Computed values

1. P4/nmm SnO(001) grown on I41/a CaWO4(001): r2SCAN+rVV10 separation work 0.474 J/m2, shortest interatomic distance across the interface 3.13 Å, interface dipole Δ -0.254 eV